(10-10)-oriented Mo2TaN3 surface (P-31m), 8.6-Å-thick slab | HSEsol | density of states within about 0.2 eV of the Fermi level: 0.388 states/eV per atom
Sr3InAlSi2 (Imm2), (010) surface, 11.9 Å film | HSE | density of states within about 0.2 eV of the Fermi level: 0.345 states/eV per atom
MoZrPdSe6 (Cm), ultrathin sheet, thickness 1 layer | DFT-LDA | density of states within about 0.2 eV of the Fermi level: 0.301 states/eV per atom
(11-20)-oriented IrTiGe surface (P-6m2), 10.6-Å-thick slab | WC | density of states within about 0.2 eV of the Fermi level: 0.950 states/eV per atom
(001)-oriented Zr5Te4 surface (I4/m), 5.7-Å-thick slab | GGA-PBEsol | density of states within about 0.2 eV of the Fermi level: 0.951 states/eV per atom
(10-10)-oriented Au4MgCa2Sr surface (R-3m), 7.2-Å-thick slab | r²SCAN (remark: doubtful) | density of states within about 0.2 eV of the Fermi level: 0.521 states/eV per atom
V2Pd3 (I4/mmm) | GGA-PBEsol | density of states within about 0.2 eV of the Fermi level: 0.948 states/eV per atom | shear modulus (Hill average): 94.07 GPa | Young's modulus (Hill average): 246.4 GPa | elastic constant C11: 400.1 GPa | elastic constant C12: 80.39 GPa | elastic constant C13: 164.0 GPa
AuZr2B2 (Cmmm) | optB88-vdW | density of states within about 0.2 eV of the Fermi level: 0.520 states/eV per atom
(010)-oriented AlNi2P surface (P2_1/c), 10.9-Å-thick slab | HISS | density of states within about 0.2 eV of the Fermi level: 0.263 states/eV per atom
V6Fe7 (R-3m), (10-11) surface, 3.9 Å film | GGA-PBEsol (remark: doubtful) | density of states within about 0.2 eV of the Fermi level: 1.300 states/eV per atom | spin polarisation near the Fermi level: -6.03 % | largest spin moment on one atom: 2.561 μB
(110)-oriented PdPtSc2 surface (Fm-3m), 13.8-Å-thick slab | DFT-LDA | density of states within about 0.2 eV of the Fermi level: 0.706 states/eV per atom
D03 TbMg3 | GGA-PBEsol (remark: doubtful) | density of states within about 0.2 eV of the Fermi level: 2.090 states/eV per atom | mean Fermi velocity: 1.289 10⁵ m/s | spin polarisation near the Fermi level: -79.00 %
Ag4Mg2Sr, (100)-cut slab, ~11 Å thick, indexed on the ordered crystal's axes, outermost Ag replaced by Pd | DFT-LDA (remark: doubtful) | density of states within about 0.2 eV of the Fermi level: 0.349 states/eV per atom
Ir3Ga2Al (P4/mmm), (110) surface, 8.5 Å film | r²SCAN (remark: doubtful) | density of states within about 0.2 eV of the Fermi level: 0.426 states/eV per atom
(11-20)-oriented Ag2Ba surface (P6/mmm), 7.2-Å-thick slab | HSE12 | density of states within about 0.2 eV of the Fermi level: 0.299 states/eV per atom
(111)-oriented L12 Ir3Ti surface, 8.9-Å-thick slab | r2SCAN+rVV10 | density of states within about 0.2 eV of the Fermi level: 1.127 states/eV per atom
(110)-oriented Ni2LiSi surface (Fm-3m), 9.7-Å-thick slab | HISS | density of states within about 0.2 eV of the Fermi level: 0.388 states/eV per atom
Co3RhIr2 (P3m1) | HSE | density of states within about 0.2 eV of the Fermi level: 0.509 states/eV per atom | spin polarisation near the Fermi level: -23.27 % | largest spin moment on one atom: 2.170 μB
(111)-oriented Ga2Au surface (Fm-3m), 7.0-Å-thick slab | GGA-PBEsol | density of states within about 0.2 eV of the Fermi level: 0.423 states/eV per atom
Bi2Ti2Sr2OF2 (I4/mmm) | DFT-LDA | density of states within about 0.2 eV of the Fermi level: 0.376 states/eV per atom
(11-20)-oriented ordered Hf0.5Zr0.25Ti0.25N surface (R-3m), 7.9-Å-thick slab | HSE | density of states within about 0.2 eV of the Fermi level: 0.397 states/eV per atom
(110)-oriented Ag4Pd5Pt surface (P4/mmm), 7.9-Å-thick slab | r2SCAN+SOC | density of states within about 0.2 eV of the Fermi level: 0.726 states/eV per atom
NiIrO4, (010)-cut slab, thickness ≈ 12 Å, indexed as {110} in the underlying tetragonal cell, S substituted for the outermost O | r²SCAN | density of states within about 0.2 eV of the Fermi level: 0.454 states/eV per atom | spin polarisation near the Fermi level: 39.96 % | largest spin moment on one atom: 1.422 μB
AlCoRhRu (P3m1) | GGA-PBEsol | density of states within about 0.2 eV of the Fermi level: 0.918 states/eV per atom | mean Fermi velocity: 2.753 10⁵ m/s | spin polarisation near the Fermi level: -13.08 % | shear modulus (Hill average): 115.0 GPa | Young's modulus (Hill average): 295.4 GPa | elastic constant C11: 388.3 GPa
Al2Rh2Sr (P4/nmm) | DFT-LDA | density of states within about 0.2 eV of the Fermi level: 0.440 states/eV per atom
InAu, (001)-cut slab, approximately 13 Å thick, with Pd on the outermost In sites | HSE (remark: doubtful) | density of states within about 0.2 eV of the Fermi level: 0.228 states/eV per atom
(100)-oriented B19 PdTi surface, 11.3-Å-thick slab | GGA-PBEsol | density of states within about 0.2 eV of the Fermi level: 1.388 states/eV per atom
(11-20)-oriented ordered Zr0.75Ti0.25As surface (P3m1), 9.3-Å-thick slab | GGA-PBEsol | density of states within about 0.2 eV of the Fermi level: 0.612 states/eV per atom
ordered Hf0.5Zr0.5Sb0.5As0.5 (P-6m2) | r2SCAN+SOC | density of states within about 0.2 eV of the Fermi level: 0.252 states/eV per atom
IrRhZn4Si2 (P-6m2), (11-20) surface, 10.1 Å film | r2SCAN+SOC | density of states within about 0.2 eV of the Fermi level: 0.297 states/eV per atom
(100)-oriented Al11Cu surface (C2/m), 21.7-Å-thick slab | AM05 | density of states within about 0.2 eV of the Fermi level: 0.383 states/eV per atom
ZnAg3Y4 (P4/mmm) | HISS | density of states within about 0.2 eV of the Fermi level: 0.533 states/eV per atom